crystal & space group & case & functional & remark & isotropic part of the ¹⁷O hyperfine tensor [MHz] & electron–nuclear dipolar coupling constant T for ¹⁷O (A∥ = A$_{iso}$ + 2T) [MHz] \\
\hline
InGaZnO$_4$ (IGZO) & P2/m, #10 & zinc-zinc pair (Zn$_{Ga}$–Zn$_{Ga}$), Ga and Zn ordered in rows, charge 0, spin 1, about C2h symmetry, nucleus: O with 3 Zn at 2.01 to 2.04 Å, with the most spin, mean of 2 alike & r2SCAN on HSE06 geometries & in a test radical the isotropic part was over 25% off the all-electron value & -42.5 & -46.2 \\